{"compound": "orthorhombic GaAlAg5Ca", "space_group": "Cmcm, no. 63", "method": "PBEsol", "volume [Å³ per atom]": 17.8}
{"compound": "La2NiFeSi4", "space_group": "Amm2", "method": "r²SCAN", "volume [Å³ per atom]": 18.3}
{"compound": "NaTi2O4", "space_group": "Pnma", "method": "PBEsol", "net magnetic moment [μB per atom]": 0.14}
{"compound": "orthorhombic Zn5MnZrHf5", "space_group": "Imm2, no. 44", "method": "SevenNet-0 (machine-learned potential)", "formation energy [eV per atom]": -0.21}
{"compound": "monoclinic Ag2UBa2S5", "space_group": "C2/m, no. 12", "method": "r²SCAN", "mean electron effective mass [electron masses]": 2.54}
{"compound": "orthorhombic WAs", "space_group": "Cmcm, no. 63", "method": "TM", "density of states within about 0.4 eV of the Fermi level [states/eV per atom]": 0.551}
{"compound": "rhombohedral Al3Pu", "space_group": "R-3m, no. 166", "method": "LDA", "remark": "not the ground state", "net magnetic moment [μB per atom]": 1.34}
{"compound": "trigonal SnPdTi6", "space_group": "P-3, no. 147", "method": "optB88-vdW", "remark": "doubtful: it includes the strain energy of another functional's geometry", "formation energy [eV per atom]": -0.31}
{"compound": "kyanite (Al2SiO5)", "space_group": "P-1", "system": "-0.8% uniaxial strain along [100]", "method": "WC", "calculated smallest direct gap [eV]": 5.828, "experiment": "unstrained Al2SiO5 (kyanite, P-1): band gap 9.4 eV (300 K, normal-incidence specular reflectance)"}
{"compound": "orthorhombic ScOBr", "space_group": "Pmmn, no. 59", "method": "r2SCAN+D3(BJ)", "bulk modulus [GPa]": 38}
{"compound": "rhombohedral Zn3Li4", "space_group": "R-3m, no. 166", "system": "started as R-3m", "method": "WC", "density of states within about 0.2 eV of the Fermi level [states/eV per atom]": 0.278, "energy relative to the I4/mmm structure [meV/atom]": -28.46}
{"compound": "tetragonal LiNa2SbSe4", "space_group": "I-4, no. 82", "method": "HSE06", "remark": "doubtful: two programs disagree under PBEsol", "lattice constant c [Å]": 8.896}
{"compound": "tetragonal CoIrScB2", "space_group": "I-4m2, no. 119", "method": "r2SCAN+rVV10", "volume [Å³ per atom]": 11.2}
{"compound": "HfSn2SSe5", "space_group": "P3m1", "system": "-0.75% uniaxial strain along [1-100]", "method": "TASK", "mean electron effective mass [electron masses]": 0.44}
{"compound": "orthorhombic Hg2Sn5Se3Te4", "space_group": "Imm2, no. 44", "method": "vdW-DF2", "density of states within about 0.4 eV of the Fermi level [states/eV per atom]": 0.367}
{"compound": "CuAuNiSn2", "space_group": "P3m1", "method": "r²SCAN", "lattice constant a [Å]": 4.334, "lattice constant c [Å]": 5.407, "density [g/cm³]": 10.51, "mean distance to the nearest neighbour [Å]": 2.631}
{"compound": "chalcopyrite GaCuS2", "space_group": "I-42d, no. 122", "method": "HSE06", "calculated band gap [eV]": 2.20, "experiment": "band gap 2.49 eV"}
{"compound": "orthorhombic BiScO4", "space_group": "Cmmm, no. 65", "system": "at 2 GPa", "method": "PBEsol", "volume [Å³ per atom]": 12.7}
{"compound": "KGeO2H", "space_group": "Cmcm", "method": "vdW-DF-cx", "lowest optical phonon at the zone centre (negative if imaginary) [cm⁻¹]": -103.1}
{"compound": "orthorhombic AuCoFeV", "space_group": "Pmmm, no. 47", "method": "r²SCAN", "remark": "doubtful; without LO-TO splitting", "highest zone-center phonon frequency [cm⁻¹]": 256}
{"compound": "rhombohedral InAg2CuY4", "space_group": "R-3m, no. 166", "method": "HSE06", "remark": "doubtful: it includes the strain energy of another functional's geometry", "formation energy [eV per atom]": -0.40}
{"compound": "ZnBAsO5", "space_group": "P3121", "method": "HSE06", "formation energy [eV per atom]": -1.65}
{"compound": "Ru3Te4", "space_group": "R-3m", "method": "r2SCAN+rVV10", "density [g/cm³]": 8.328, "mean distance to the nearest neighbour [Å]": 2.608, "lattice constant a [Å]": 3.927, "lattice constant c [Å]": 36.44, "mean distance from the Ru site to its 6 nearest neighbours [Å]": 2.599}
{"compound": "tetragonal InLi2ICl2", "space_group": "I-42m, no. 121", "method": "LDA", "mean electron effective mass [electron masses]": 0.49}